Simulation summary

We ran DFT-PBEsol on CaTcF6 [R-3] (-2% biaxial strain in the (0001) plane) and found that its ΔE vs. the undeformed cell is 2.088 meV per atom and its average of the two in-plane principal stresses (tension taken as positive) is -0.805 GPa.
We ran DFT-PBEsol on V6IrCo [I4/mmm, tetragonal] and found that its magnetization M is 0.10 μB per atom.
When NbPd5Si [P4/mmm, tetragonal] is calculated with LDA+SOC, the DOS within ~0.2 eV of EF is 0.854 states/eV per atom.
We ran PET-OMat-S (machine-learned potential) on Zn3Pb5Se4Te4 [Cm, monoclinic] (remark: without LO-TO splitting) and found that its ω_max(Γ) is 184 cm^-1.
When WC [P6_3/mmc, hexagonal] is calculated with BEEF-vdW, the ΔHf is 0.03 eV/atom. Experimentally, WC (hexagonal, P-6m2) has a formation enthalpy of -41 kJ/mol.
When Mg4Hf4Cu3AgZn4 [P-43m, cubic] is calculated with DFT-r2SCAN, the atomic volume is 16.7 Å³ per atom.
We ran RPA@r²SCAN on Ru2Al3 [I4/mmm, tetragonal] and found that its ΔHf is -0.70 eV/atom.
We ran mBEEF on β-BeO (under biaxial strain of +2% in the (100) plane) and found that its computed VBM–CBM gap is 8.15 eV. Measurements on unstrained BeO (P63mc) find a band gap of 10.6 eV.
When NaCrTe2 [R-3m] is calculated with DFT (LDA) (remark: doubtful: it includes the strain energy of another functional's geometry), the ΔHf is -0.14 eV/atom.
We ran AM05 on Co4N [Pm-3m] (+2.25% biaxial strain in the (001) plane) and found that its magnetization M is 1.24 μB per atom.
When MgLa2NiIn [P4/mmm, tetragonal] is calculated with DFT-HSE06, the DOS within ~0.2 eV of EF is 0.618 states/eV per atom.
We ran HISS on VSe [P6_3/mmc, hexagonal] (biaxially strained by +2.4% in the (10-10) plane, cell otherwise fixed) (remark: not the ground state) and found that its maximum local spin moment is 2.772 μB.
When ordered SiS1.5Se0.5 [Fmm2, orthorhombic] (at 12 gigapascals) is calculated with HSE06+D3(BJ), the computed VBM–CBM gap is 0.00 eV.
We ran DFT-PBEsol on HfTiAg10 [I4/mmm] (+0.5% uniaxial strain along [001]) and found that its DOS within ~0.4 eV of EF is 0.558 states/eV per atom, its ΔE vs. the undeformed cell is 0.112 meV per atom and its longitudinal stress in uniaxial tension (+) or compression (−) is 0.339 GPa.
When MgZrCu4 [F-43m] is calculated with revTPSS, the DOS within ~0.2 eV of EF is 0.439 states/eV per atom.
When Rb3CrH6 [Fm-3m] is calculated with DFT-PBEsol (remark: doubtful), the maximum local spin moment is 2.233 μB, the Voigt-Reuss-Hill Poisson ratio ν_VRH is 0.252, the longitudinal sound speed in the polycrystalline material is 3.615 km/s, the transverse wave speed cT in a polycrystalline solid is 2.081 km/s and the Debye temperature from elastic constants is 269.5 K.